Task: estimate the r2SCAN+rVV10 result for In adsorbed on free-standing monolayer 1T-SnS2 (remark: depends on the cell's size; not checked against measurements).
Answer: binding energy of the free neutral atom to the sheet (positive if bound) 2.38 eV

Task: estimate the r2SCAN+rVV10 result for freestanding 2H-WS2 (monolayer, 4% biaxial tensile strain) with one S interstitial inside the sheet (remark: the same atoms are lower as another defect; not checked against measurements).
Answer: binding energy of the free neutral atom to the sheet (positive if bound) -1.60 eV

Q: What does HSE give for Al adatom on a freestanding 2H-MoSe2 monolayer (remark: depends on the cell's size; not checked against measurements)?
A: The binding energy of the free neutral atom to the sheet (positive if bound) is 1.21 eV.

Task: estimate the r2SCAN+rVV10 result for an adatom of Ti on free-standing monolayer 2H-MoTe2 (remark: the same atoms are lower as another defect; not checked against measurements).
Answer: binding energy of the free neutral atom to the sheet (positive if bound) 1.85 eV

Task: estimate the rev-vdW-DF2 result for Cu adsorbed on free-standing monolayer 1T-PtSe2 (remark: not checked against measurements).
Answer: binding energy of the free neutral atom to the sheet (positive if bound) 1.80 eV

Q: What does HSE give for intralayer Fe interstitial in free-standing monolayer 2H-MoS2 (remark: the same atoms are lower as another defect; not checked against measurements)?
A: The binding energy of the free neutral atom to the sheet (positive if bound) is -2.36 eV.

Task: estimate the rev-vdW-DF2 result for Na adatom on a freestanding 2H-WSe2 monolayer (remark: depends on the cell's size; not checked against measurements).
Answer: binding energy of the free neutral atom to the sheet (positive if bound) 0.75 eV

Q: What does r2SCAN+rVV10 give for an adatom of S on the S face on free-standing monolayer WSSe (Janus 2H) (remark: not checked against measurements)?
A: The binding energy of the free neutral atom to the sheet (positive if bound) is 1.88 eV.

Q: What does r2SCAN+rVV10 give for free-standing h-BN monolayer with an Br adatom (remark: not checked against measurements)?
A: The binding energy of the free neutral atom to the sheet (positive if bound) is 0.53 eV.

Task: estimate the rev-vdW-DF2 result for Cl adatom on a freestanding InSe monolayer (remark: not checked against measurements).
Answer: binding energy of the free neutral atom to the sheet (positive if bound) 1.50 eV

Q: What does rev-vdW-DF2 give for an adatom of Ga on free-standing monolayer GaSe (remark: a carrier spreads over the cell; not checked against measurements)?
A: The binding energy of the free neutral atom to the sheet (positive if bound) is 1.10 eV.

Q: What does r2SCAN+rVV10 give for the in-layer O interstitial in free-standing BiOCl monolayer (remark: the same atoms are lower as another defect; not checked against measurements)?
A: The binding energy of the free neutral atom to the sheet (positive if bound) is 0.63 eV.

Q: What does HSE give for Ti adatom on a freestanding GaS monolayer (remark: not checked against measurements)?
A: The binding energy of the free neutral atom to the sheet (positive if bound) is 2.00 eV.